Simulation summary

Compound & Symmetry & Case & Method & Remark & Electron affinity [eV] \\
\hline
(001)-oriented InAlSe2 surface & C2/c & film 22.1 angstroms in thickness & LAK & - & 3.75 \\
(11-20)-oriented CaAg2S2 surface & P-3m1 & film 10.3 angstroms in thickness & HSE06 & - & 3.36 \\
ScSb5Se6Te3 & Cm & isolated sheet, 1 monolayer & r2SCAN+rVV10 & doubtful & 3.79 \\
SbSeO & - & Sb-site S in a sheet, 1 out of 10 & HSEsol & doubtful: the cell isn't fully relaxed & 4.24 \\